r2SCAN+rVV10 with HSE06 band edges gives tetragonal HfO2 (001) grown on MgAl2O4 (100) a valence band offset Ev(HfO2) − Ev(MgAl2O4) of 0.945 eV and a conduction band offset Ec(HfO2) − Ec(MgAl2O4) of -0.0209 eV.
r2SCAN with HSE06 band edges predicts that the Nb3Ti/HfSiO4 interface (remark: a learned potential made the glass; doubtful) has a Schottky barrier height for holes of 4.80 eV.